Computed values

formula  symmetry  case  functional  calculated energy band gap [eV]
Zn5S4Te  P3m1  uniaxial [1-100] strain of -3%  HSE12s  0.9